Calculated properties

With r²SCAN, we obtain for RhInSn2 in Cmce a density ρ of 8.51 g cm⁻³, an energy relative to the most stable decomposition products of 92 meV per atom, an E_coh of 3.88 eV/atom and a N(EF) of 0.45 per eV per atom. With r²SCAN+rVV10, we obtain for AgCu2AsSe4 in I-42m a density ρ of 5.79 g cm⁻³, an energy relative to the most stable decomposition products of 15 meV per atom, an E_coh of 3.30 eV/atom and a N(EF) of 0.04 per eV per atom. Experimentally, MgSb2O6 (P42/mnm) has a density of 5.7 g/cm³ (bystromite, natural mineral). Calculations on MgSb2O6 in P42/mnm with r²SCAN yield a density ρ of 5.99 g cm⁻³, an energy relative to the most stable decomposition products of -139 meV per atom and an E_coh of 4.60 eV/atom. With r²SCAN, we obtain for tetragonal V₃Pt₄ in I4/mmm, tetragonal a density ρ of 15.41 g cm⁻³, an energy relative to the most stable decomposition products of 34 meV per atom, an E_coh of 5.87 eV/atom and a N(EF) of 0.73 per eV per atom. With r²SCAN, we obtain for orthorhombic VFe₃B₄ in Pmm2, orthorhombic a density ρ of 6.51 g cm⁻³, an energy relative to the most stable decomposition products of 39 meV per atom, an E_coh of 5.84 eV/atom and a N(EF) of 0.42 per eV per atom. Calculations on TcFe2Co in Fm-3m with r²SCAN yield a density ρ of 9.00 g cm⁻³, an energy relative to the most stable decomposition products of 207 meV per atom, an E_coh of 4.99 eV/atom and a N(EF) of 0.67 per eV per atom. With r²SCAN+rVV10, we obtain for orthorhombic RbNbSe₂ in Pnma, orthorhombic a density ρ of 4.96 g cm⁻³, an energy relative to the most stable decomposition products of 51 meV per atom and an E_coh of 4.40 eV/atom. With r²SCAN+rVV10, we obtain for monoclinic CrSiTeO₈ in P2₁/c, monoclinic a density ρ of 3.63 g cm⁻³, an energy relative to the most stable decomposition products of 58 meV per atom and an E_coh of 4.85 eV/atom. Calculations on cubic LiPdAl₂ in Fm-3m, cubic with r²SCAN yield a density ρ of 4.99 g cm⁻³, an energy relative to the most stable decomposition products of -24 meV per atom, an E_coh of 3.87 eV/atom and a N(EF) of 0.22 per eV per atom. Calculations on tetragonal Ta₅Te₄ in I4/m, tetragonal with GGA-PBEsol yield a density ρ of 12.42 g cm⁻³, an energy relative to the most stable decomposition products of 98 meV per atom and a N(EF) of 0.50 per eV per atom. In the lab, BaSi (Cmcm) shows a density of 4.433 g/cm³ (X-ray). With r²SCAN, we obtain for orthorhombic BaSi in Cmcm, orthorhombic a density ρ of 4.34 g cm⁻³, an energy relative to the most stable decomposition products of -30 meV per atom, an E_coh of 3.88 eV/atom and a N(EF) of 0.24 per eV per atom. Calculations on triclinic AgHgCd₂InTeS₄ in P1, triclinic with r²SCAN+rVV10 yield a density ρ of 5.68 g cm⁻³, an energy relative to the most stable decomposition products of 62 meV per atom and an E_coh of 2.92 eV/atom. With r²SCAN+rVV10, we obtain for tetragonal BaHgSe in P4/nmm, tetragonal a density ρ of 7.14 g cm⁻³, an energy relative to the most stable decomposition products of 116 meV per atom and an E_coh of 3.37 eV/atom. With r²SCAN+rVV10, we obtain for MgZnGa2Al2Te2Se6 in P-3m1 a density ρ of 4.73 g cm⁻³, an energy relative to the most stable decomposition products of 63 meV per atom and an E_coh of 3.55 eV/atom. With r²SCAN+U, we obtain for triclinic Mg₇GeV₁₅O₃₁(OH) in P1, triclinic a density ρ of 4.23 g cm⁻³ and an energy relative to the most stable decomposition products of 15 meV per atom. With r²SCAN+U, we obtain for orthorhombic V₂SiO₅ in Fddd, orthorhombic a density ρ of 3.88 g cm⁻³ and an energy relative to the most stable decomposition products of -11 meV per atom. Calculations on GaCr8Te16 in R-3m with r²SCAN+rVV10 yield a density ρ of 6.36 g cm⁻³, an energy relative to the most stable decomposition products of 44 meV per atom, an E_coh of 3.29 eV/atom and a N(EF) of 0.37 per eV per atom. Calculations on hexagonal NaPd₇ in P6₃/mmc, hexagonal with BEEF-vdW yield a density ρ of 9.85 g cm⁻³ and a N(EF) of 1.48 per eV per atom. Calculations on Pd33Se4 in Cmmm with r²SCAN+rVV10 yield a density ρ of 10.42 g cm⁻³, an energy relative to the most stable decomposition products of 53 meV per atom, an E_coh of 4.30 eV/atom and a N(EF) of 1.16 per eV per atom. With r²SCAN+rVV10, we obtain for tetragonal MgAl₂GeSb₄ in I-42m, tetragonal a density ρ of 4.41 g cm⁻³, an energy relative to the most stable decomposition products of 52 meV per atom and an E_coh of 3.24 eV/atom. With r²SCAN, we obtain for KLa2Y2In2N3 in R-3m a density ρ of 5.65 g cm⁻³, an energy relative to the most stable decomposition products of 190 meV per atom, an E_coh of 4.71 eV/atom and a N(EF) of 0.50 per eV per atom. Calculations on Ag10AuTc(PO4)4 in I-4 with r²SCAN yield a density ρ of 6.15 g cm⁻³, an energy relative to the most stable decomposition products of 136 meV per atom and an E_coh of 4.23 eV/atom. With r²SCAN, we obtain for hexagonal TbCrSi in P-62m, hexagonal a density ρ of 6.69 g cm⁻³, an energy relative to the most stable decomposition products of 49 meV per atom and a N(EF) of 0.24 per eV per atom. With r²SCAN, we obtain for rhombohedral PtGaAl in R-3m, rhombohedral a density ρ of 9.37 g cm⁻³, an energy relative to the most stable decomposition products of 5 meV per atom, an E_coh of 4.84 eV/atom and a N(EF) of 0.36 per eV per atom. With r²SCAN+rVV10, we obtain for trigonal MoGaAl in P3₂12, trigonal a density ρ of 7.14 g cm⁻³, an energy relative to the most stable decomposition products of 126 meV per atom, an E_coh of 4.41 eV/atom and a N(EF) of 0.39 per eV per atom. With r²SCAN, we obtain for rhombohedral Au₂Ti₆N₅ in R-3m, rhombohedral a density ρ of 8.51 g cm⁻³ and a N(EF) of 0.36 per eV per atom. Calculations on Ni9Zn2Ga6Al in R-3 with r²SCAN yield a density ρ of 8.63 g cm⁻³, an energy relative to the most stable decomposition products of 19 meV per atom, an E_coh of 4.01 eV/atom and a N(EF) of 0.44 per eV per atom. As measured, Lu2S3 (rhombohedral, R-3c) has a density of 6.26 g/cm³ (298 K). With r²SCAN+rVV10, we obtain for orthorhombic Lu₂S₃ in Pnma, orthorhombic a density ρ of 7.39 g cm⁻³, an energy relative to the most stable decomposition products of 27 meV per atom and an E_coh of 5.99 eV/atom. With r²SCAN, we obtain for TaPd2 in Immm a density ρ of 14.03 g cm⁻³, an energy relative to the most stable decomposition products of -11 meV per atom, an E_coh of 5.84 eV/atom and a N(EF) of 0.57 per eV per atom. With r²SCAN, we obtain for trigonal BaCdO₂ in P3₂21, trigonal a density ρ of 5.97 g cm⁻³, an energy relative to the most stable decomposition products of 65 meV per atom and an E_coh of 4.19 eV/atom. Calculations on orthorhombic Ti₂W₃N₅ in Ama2, orthorhombic with GGA-PBEsol yield a density ρ of 12.28 g cm⁻³, an energy relative to the most stable decomposition products of -5 meV per atom and a N(EF) of 0.23 per eV per atom. Calculations on rhombohedral KSc₄Zr₄Nb₂C₉F₂ in R-3m, rhombohedral with r²SCAN+rVV10 yield a density ρ of 5.35 g cm⁻³, an energy relative to the most stable decomposition products of 63 meV per atom, an E_coh of 6.98 eV/atom and a N(EF) of 0.14 per eV per atom.